Calculated properties

With DFT (r2SCAN), we obtain for interstitial N diffusion in 4H-silicon carbide (neutral, unpaired electrons: 1) (remark: this method missed its lab check) a migration barrier in the (0 0 1) plane of 2.44 eV. Calculations on substitutional F on the O site (F_O) in Bi2O6Te [P21/c, #14] (site multiplicity 4, Wyckoff letter e, coordinates 0.26 0.78 0.1) with r2SCAN with HSE06 band edges yield an emission FWHM at 300 K for hole capture in charge state -1 of 0.69 eV. With r2SCAN+rVV10 with HSE06 band edges, we obtain for substitutional P on the S site (P_S) in orpiment (arsenic trisulfide) [P21/c, #14] (site 4e, (x, y, z) = (0.17, 0.1, 0.15), μ limit with the lowest defect E_form) a formation energy for EF in the middle of the band gap of 1.69 eV. Calculations on C2HfNb [R-3m, #166] with DFT (r2SCAN) yield a dNN(Nb–C) of 2.26 Å and a dNN(Hf–C) of 2.30 Å.